Formula, Space group, System, Theory, Result
CdZnSe (Cd content 75%), "P63mc, no. 186", statistically disordered mixed crystal, r2SCAN+rVV10, enthalpy of mixing 8.2 meV/atom; Ω (regular solution model) 0.087 eV per shared site; calculated density 5.57 g/cc; relative volume of mixing ΔV_mix/V_Vegard -0.2 %
Ca0.125La0.875VO3, Pnma, random alloy, r2SCAN+U, enthalpy of mixing -1.7 meV/atom; Ω (regular solution model) -0.079 eV per shared site; net magnetic spin moment μ_spin 0.00 μ_B/atom; calculated density 6.25 g/cc; relative volume of mixing ΔV_mix/V_Vegard 0.1 %
BeSSe (Se content 10.8%), "F-43m, no. 216", statistically disordered mixed crystal, r2SCAN meta-GGA, enthalpy of mixing 5.4 meV/atom; Ω (regular solution model) 0.111 eV per shared site; calculated density 2.60 g/cc; relative volume of mixing ΔV_mix/V_Vegard 0.0 %
TiPt1.5Ir1.5, "Pm-3m, no. 221", statistically disordered mixed crystal, r2SCAN meta-GGA, enthalpy of mixing -16.3 meV/atom; Ω (regular solution model) -0.087 eV per shared site; calculated density 17.87 g/cc; relative volume of mixing ΔV_mix/V_Vegard -0.4 %